DFT results

NbHfN [No. 156]
functional: r²SCAN
formation enthalpy: -1.20 eV per atom

Pd3CoFe [No. 11]
functional: r2SCAN + spin-orbit coupling
magnetocrystalline anisotropy K: 0.93 MJ/m³
magnetic anisotropy energy (MAE): 0.20 meV per magnetic atom
μ₀H_K: 2.2 T
dimensionless magnetic hardness (κ): 1.03
theoretical limit of the magnetic energy product (BH)_max: 218 kJ/m³
spin contribution to the magnetization: 1.05 T

NbTa2Se4 [No. 12]
functional: r²SCAN
magnetic moment per atom: 0.00 μ_B/atom

FrSbO3 [No. 148]
functional: r2SCAN+rVV10
shear modulus: 18.9 GPa
Young's modulus of elasticity: 47.0 GPa
lateral contraction ratio ν: 0.24
theoretical density: 6.07 g/cm3
bulk modulus −V(∂P/∂V): 12.5 GPa
universal anisotropy index (5G_V/GR + KV/KR − 6): 6.7

C10H10F3NO7 [P-1]
functional: HSE
calculated Eg: 6.32 eV

AuLa3C [No. 12]
functional: r²SCAN
mean Bader basin volume V_Bader of La: 27.8 Å3
mean Bader basin volume V_Bader of Au: 34.6 Å3
mean Bader basin volume V_Bader of C: 18.6 Å3

Bi2InZr2 [No. 127]
functional: r2SCAN+rVV10
small-sphere absorption in water over the 400–700 nm range: 11 μm²/μm³
small-sphere absorption in water over the 700–1350 nm range: 4.4 μm²/μm³

M-type holmium orthotantalate
functional: r²SCAN
average Bader charge of Ho: 2.27 e
average Bader charge of Ta: 2.95 e
average Bader charge of O: -1.31 e